Simulation summary

formula, symmetry, method, result, measured
Zn9Ir4Ti11, Cmmm, DFT (r2SCAN), closest Ti–Ir contact distance 2.51 Å; nearest-neighbour Zn–Zn distance 2.66 Å; closest Ir–Zn contact distance 2.71 Å; closest Ti–Zn contact distance 2.71 Å, -
rock-salt BaO, Fm-3m, GW (G₀W₀@r²SCAN), calculated band-gap energy 3.84 eV, "band gap 3.98 eV (NaCl structure, 2 K, direct, at X)"
Sc4PS3, I4/mmm, DFT (r2SCAN), bulk modulus B0 104 GPa, -
Rb2CN2, C2/m, r²SCAN shifted to the HSE06 gap, "RI at 589 nm (along b) 1.58; index of refraction at 27° to the a-axis for a wavelength of 589 nm 1.60; n (λ = 589 nm, E at 45° to c) 2.01", -